DFT results

At the PBEsol level, cuprite-type disilver oxide (-1.5% isotropic strain within the (001) plane) shows a density of 7.404 g/cm³, a mean distance to the nearest neighbour of 2.037 Å, a shortest distance from O to its first shell of neighbours of 2.037 Å, a longest distance from O to its first shell of neighbours of 2.037 Å and a strain normal to the (001) plane of 2.941 %. As measured, unstrained Ag2O (cubic, Pn-3m) has a density of 7.2 g/cm³ (298 K).